- tetragonal BaZn4Sn3 (P4/mmm): r2SCAN wavelength of the reflectance dip 570 nm, reflectance at the local minimum of the reflection spectrum 55 %
- tetragonal Ti3RuCu2 (P4/mmm): r2SCAN wavelength of the reflectance dip 440 nm, reflectance at the local minimum of the reflection spectrum 45 %
- CsCl-type CaHg: r2SCAN wavelength of the reflectance dip 490 nm, reflectance at the local minimum of the reflection spectrum 49 %
- tetragonal SrNi4Si6 (I-42m): r2SCAN wavelength of the reflectance dip 690 nm, reflectance at the local minimum of the reflection spectrum 42 %
- tetragonal Sc5Co4Ru (P4/mmm): r2SCAN wavelength of the reflectance dip 390 nm, reflectance at the local minimum of the reflection spectrum 45 %
- tetragonal SrLaMg2Rh (P4/mmm): r2SCAN wavelength of the reflectance dip 450 nm, reflectance at the local minimum of the reflection spectrum 41 %
- orthorhombic Sn3S (Pmm2): r²SCAN+rVV10 wavelength of the reflectance dip 570 nm, reflectance at the local minimum of the reflection spectrum 56 %
- ScRhGe (P4/nmm): r2SCAN wavelength of the reflectance dip 720 nm, reflectance at the local minimum of the reflection spectrum 40 %
- monoclinic Y6GeTe2S3 (C2/m): r2SCAN wavelength of the reflectance dip 530 nm, reflectance at the local minimum of the reflection spectrum 26 %
- tetragonal LaRuGe (I4/mmm): r2SCAN wavelength of the reflectance dip 720 nm, reflectance at the local minimum of the reflection spectrum 49 %
- SrIn (Pmma): r2SCAN wavelength of the reflectance dip 600 nm, reflectance at the local minimum of the reflection spectrum 53 %
- tetragonal Zr3Pt12Al (P4/mmm): r2SCAN wavelength of the reflectance dip 540 nm, reflectance at the local minimum of the reflection spectrum 55 %
- cubic NbMnRuZn (F-43m): r2SCAN wavelength of the reflectance dip 520 nm, reflectance at the local minimum of the reflection spectrum 54 %
- La3PtN (Pnma): r2SCAN wavelength of the reflectance dip 430 nm, reflectance at the local minimum of the reflection spectrum 25 %
- tetragonal ordered AuIn0.5Al1.5 (P-4m2): r2SCAN wavelength of the reflectance dip 550 nm, reflectance at the local minimum of the reflection spectrum 28 %
- La6SbS5 (C2/m): r²SCAN+rVV10 wavelength of the reflectance dip 600 nm, reflectance at the local minimum of the reflection spectrum 10 %